MACE-MPA-0 (machine-learned potential) gives NbInC₂ [P3m1] (P3m1 site ordering, fraction of unlike pairs = 25%) a ΔEf of 0.5 eV per atom.

SevenNet-l3i5 (machine-learned potential) gives HfSiO₄ [I-4m2] (cell parameters taken from HfTiO₄) a lowest optical-branch frequency at the BZ center (negative for an imaginary mode) of -302.4 cm^-1.

DFT (r2SCAN) predicts that InY₂N₃ [P-3m1] (external pressure of 10 GPa) has a static dielectric constant of 33.

DFT (PBE) gives a 2D sheet of GeSb₂Te₄ (strained +0.75% along both in-plane axes) (remark: doubtful) an ionisation energy of 5.2 eV.

rev-vdW-DF2 predicts that SnWSe₄ [P-6m2] ((0001)-plane biaxial strain: -1.2%) has a lattice parameter along the a axis of 3.466 angstrom, a cell length c of 13.13 angstrom, a crystallographic density Dx of 7.516 g/cm^3, a mean distance to the closest neighbouring atom of 2.651 angstrom, a minimum first-shell coordination distance d_min of Se of 2.581 angstrom and a maximum first-shell bond length around selenium of 2.722 angstrom.

DFT (r2SCAN) predicts that a 2D sheet of Ge₂S₂TeSe (strained -0.8% along both in-plane axes) has a calculated band-gap energy of 0.0 eV.

DFT (r2SCAN) predicts that Hf₂ZnMgO₆ [R3] ((11-20)-plane biaxial strain: -0.5%) has an average volume per atom of 11 Å³ per atom.

DFT (PBEsol) gives rutile (TiO₂) (+2.4% biaxial (110) strain at constant perpendicular cell length) a mh* (harmonic average over directions) of 3.459 m_e. Experiment gives unstrained TiO2 (anatase, I41/amd) a hole mass of 0.8 m_e.

PBE+D3 gives MgCdZnO3 [Cm] a ΔEf of -1.7 eV per atom.

PBE+U predicts that Mn₃Er₂Sb₃O₁₄ [C2/m] has a ΔEf of -2.5 eV per atom.

PW91 predicts that CaMn4O8 [R-3m] has a magnetization M of 0.8 μB/atom.

PBE+D3(BJ) predicts that Au2InSnSb2 [R3m] (-0.75% uniaxial strain along [0001]) has a density of electronic states g(E) within roughly 0.2 eV on either side of the Fermi level of 0.423 states/eV per atom.